low-density non-crystalline InGaZnO4 (mass density 5.53 g/cm³), O atom (bonded to 3 In and 1 Ga at 1.95 to 2.19 Å), quenched sample no. 3, free of defects; LAK on r2SCAN geometries (remark: such values missed their lab check; a learned potential made the glass); nuclear quadrupole coupling constant C_Q of ¹⁷O -2.37 MHz